We ran r²SCAN on BaRuN3 (space group C2/m) and found that its volume per atom is 19.8 Å3/atom. We ran optB88-vdW on Ni4BSi (space group P4/mmm) and found that its ΔEf is -0.26 eV per atom. When WRu3NiSi5 (space group P4mm) is calculated with MACE-MPA-0 (machine-learned potential) (remark: without LO-TO splitting), the maximum zone-center phonon frequency (no LO-TO splitting) is 372 cm⁻¹. We ran GGA-PBEsol on CsRb2ReO4 (space group I-42m) and found that its softest optical mode frequency at q = 0 (negative if unstable) is 52.76 cm⁻¹. We ran optB88-vdW+U on Cd5CuO6 (space group P31m) and found that its magnetization M is 0.08 μB per atom. We ran HSE on NiCu (space group Pm-3m) (constrained to the IrCu lattice) and found that its density of states N(E) averaged over approximately EF ± 0.2 eV is 0.648 states/eV per atom, its spin polarisation of the electronic states near the Fermi level is -62.65 % and its highest spin magnetic moment among all atomic sites is 0.955 μ_B. When Hf2InN (space group R3m) is calculated with RPA@r2SCAN, the ΔEf is -1.02 eV per atom. When BaPbSn2O6 (space group Pmm2) (-4.5% biaxial strain in the (010) plane) is calculated with HSE06@PBE, the theoretical smallest direct gap is 4.169 eV.